Compound & Symmetry & Case & Theory & Remark & Bulk modulus B [GPa] \\
\hline
WTaC2 & Imm2, #44 & - & r2SCAN & - & 349 \\
vacancy-ordered double perovskite cesium hexachlorostannate & - & - & PBEsol & - & 12 \\
Bi2Ni8P & Immm, #71 & - & PBEsol & - & 154 \\
triiron silicide & Fm-3m, #225 & - & PET-OMat-S (machine-learned potential) & - & 191 \\
AuCuPt2Mn4 & C222, #21 & - & SevenNet-l3i5 (machine-learned potential) & - & 93 \\
InScLa2N & P4/mmm, #123 & - & r2SCAN & - & 77 \\
Sn3MoS6Se2 & C2/m, #12 & - & MACE-MPA-0 (machine-learned potential) & - & 31 \\
ordered TaPtAl0.5In0.5 & P-4m2, #115 & - & LDA & - & 192 \\
Ag3V & Pm-3m, #221 & - & PET-OMat-S (machine-learned potential) & - & 96 \\
NiMnN2 & I-42d, #122 & - & PET-OMat-S (machine-learned potential) & - & 229 \\
AlPtMg2 & P63/mmc, #194 & - & HISS & - & 98 \\
InCdTiCl6 & P312 & - & r2SCAN & - & 19 \\
HfAg2Se3 & C2/m, #12 & - & PET-OMat-S (machine-learned potential) & - & 31 \\
Rh2Co3 & I4/mmm & - & MACE-MPA-0 (machine-learned potential) & - & 228 \\
Sn2Al6Mn & P-62m, #189 & - & HSE06 & doubtful & 62 \\
ZnZrF6 & R-3 & - & CHGNet 0.3.0 (machine-learned potential) & doubtful: the cell is unstable against strain in DFT & 9 \\
IrTi3 & Immm, #71 & - & PBEsol & - & 174 \\
PbMg3SrN4 & P-1, #2 & P1 configuration, 27% heteroatomic pairs & PET-MAD-S 1.6+D3(BJ) (machine-learned potential) & - & 94 \\
Zn4AuBa5 & P4/mmm, #123 & - & PBEsol & - & 27 \\
Tl2ScYSe4 & P2/m, #10 & - & r2SCAN & - & 45 \\
Pt5Co6Ti & Cmmm, #65 & - & EAM (force field) & - & 224 \\
Ni3GeS4 & Pmm2, #25 & - & PBEsol & - & 100 \\
MnAg3Sc3Se8 & R-3m, #166 & - & PET-OMat-S (machine-learned potential) & - & 52 \\
uranyl chloride & R-3m, #166 & - & rVV10 & - & 32 \\
ScBi2FeO6 & R-3 & - & MACE-MPA-0 (machine-learned potential) & - & 97 \\
ZnTeSe2 & C2/m, #12 & in the HgTeSe2 lattice & rev-vdW-DF2 & - & 12 \\
HfCaN2 & P4/nmm, #129 & - & PBEsol & - & 128 \\
Fe4PtPdNi2 & Cmmm & - & EAM (force field) & - & 144 \\
Al5Pt & P-3m1, #164 & - & PBEsol & - & 104 \\
Co2AlCu & P4mm & - & PBEsol & - & 179 \\
Al2Cu3Ti & P63/mmc, #194 & - & SevenNet-0 (machine-learned potential) & - & 126 \\
Ti3ScP2 & I4mm, #107 & - & PET-OMat-S (machine-learned potential) & - & 128 \\